Simulation summary

| formula | space group | case | functional | remark | result | experiment |
|---|---|---|---|---|---|---|
| Ba1 O2 S1 V1 | P4/mmm | - | RPBE | doubtful | volume per atom 16.3 Å^3/atom | - |
| As1 Ga1 | Fm3̄m | on the lattice of InAs | PET-MAD-S 1.6 (machine-learned potential) | - | longitudinal acoustic velocity (polycrystalline average) 3.035 km s⁻¹; transverse sound velocity vt of the polycrystalline aggregate 1.826 km s⁻¹; Debye characteristic temperature from elastic data 211.4 K | unstrained As1 Ga1 (F-43m): longitudinal speed of sound = 5.24 km/s, transverse speed of sound = 3.35 km/s (single crystal, 300 K, piezoelectrically active shear mode); unstrained As1 Ga1 (zincblende, F-43m): Debye temperature = 355 K |
| C2 Ta1 W1 | Fd3̄m | - | PBEsol | doubtful | mean density of states in a window of roughly ±0.4 eV centred on EF 0.403 states/eV per atom | - |
| Al1 As1 In2 P2 | Imm2 | -2% uniaxial strain along [010] | PBE | - | effective mass of electrons 0.09 mₑ | - |
| AuLi5Cl6 | R3 | - | PET-OMat-S (machine-learned potential) | without LO-TO splitting | highest optical phonon frequency at Γ 372 1/cm | - |
| K2TiF6 | P-3m1 | - | PBEsol | doubtful | directional harmonic mean hole mass ⟨1/mh*⟩⁻¹ 5.934 mₑ | - |
| zinc-blende AlP | F4̄3m | - | HSE06@PBE | - | theoretical E_gap 2.31 eV | band gap = 2.5 eV (sphalerite, 298 K) |
| Cr1 Ni3 | R3̄m | - | vdW-DF | - | mean density of states in a window of roughly ±0.2 eV centred on EF 1.561 states/eV per atom; average Fermi velocity 2.363 10⁵ m/s; DOS spin polarization near EF -19.23 %; maximum local spin moment 0.330 μB | - |
| Te1 Y1 | P6₃/mmc | - | PET-MAD-S 1.6 (machine-learned potential) | - | formation energy -1.55 eV atom⁻¹ | - |
| S3 W1 | P4/nmm | - | PET-OMAD-S (machine-learned potential) | doubtful: it relaxed to a cell whose proportions differ from the given one's by over 8% | volume per atom 28.4 Å^3/atom | - |
| Au2 Se3 | Fdd2 | - | PBE | - | density 8.562 g cm⁻³; mean NN distance 2.514 angstrom; lattice parameter a 12.04 angstrom; lattice constant b 14.86 angstrom; cell length c 5.473 angstrom; average Se-site bond length (first coordination sphere) 2.537 angstrom | Au2 Se3 (amorphous): density = 4.65 g/cm³ |
| Na1 O4 Zn1 | P2/m | - | SevenNet-l3i5 (machine-learned potential) | without LO-TO splitting | highest optical phonon frequency at Γ 1030 1/cm | - |